DFT results

## BaPd5 (space group P6/mmm), Ag substituting for Pd (6-fold site), 1 in 30
hybrid DFT (HSE06) results
energy of substitution: 0.04 eV

## Ti5Hf2C2N5 (space group P-1), O_{N} (next to 6 Ti), 1 in 10
DFT (r2SCAN) results
energy of substitution: -1.66 eV

## SbS2, Te_{S} (next to 1 Sb) in a sheet, 1 in 20
DFT (r2SCAN) results
energy of substitution: 0.56 eV

## Zr3SSe5 (space group P3m1), Nb_{Zr} (site 1 of 3), 1 in 12
HSE06+D3(BJ) results
remark: doubtful: it includes the strain energy of another functional's geometry
energy of substitution: 2.60 eV

## CaPt3B (space group P-6m2), Ga_{B}, 1 in 6
vdW-DF3-opt2 results
remark: doubtful: it includes the strain energy of another functional's geometry
energy of substitution: 0.01 eV

## ZrMo2VS8 (space group Pmm2), As_{S} (next to 2 Mo and 1 V), 1 in 16
r2SCAN+rVV10+SOC results
energy of substitution: 1.89 eV

## CeNi9Si2 (space group I4_1/amd), Pt_{Ni} (12-fold site), 1 in 18
DFT (PBEsol) results
energy of substitution: -0.52 eV

## lead zirconium oxide (space group Imma), Y_{Zr}, 1 in 6
r2SCAN+rVV10 results
energy of substitution: 2.46 eV